DFT results

hexagonal Fe3Ge by DFT-r2SCAN -> DOS at EF 0.53 per eV per atom
VPt12Sn3 in P4/mmm, #123 by DFT-r2SCAN -> DOS at EF 0.38 per eV per atom